Simulation summary

In2Al5P3As4 (No. 160) by DFT-PBEsol → C13 39.37 GPa, C33 140.2 GPa, C44 32.29 GPa, VRH Poisson's ratio 0.280, Vickers hardness (empirical model) 5.637 GPa, polycrystalline longitudinal sound velocity 5.613 km/s
delafossite CuInO2 (No. 166), uniaxial strain ∥ [0001]: +1%, transverse dimensions constant by DFT (r2SCAN) → calculated direct band gap 1.077 eV
intermetallic BaMgAl (No. 139) by vdW-DF3-opt2 → V/N 31.2 Å^3/atom
magnesium scandium carbide Mg2Sc6C (No. 225) by DFT (LDA) → enthalpy of formation -0.20 eV/atom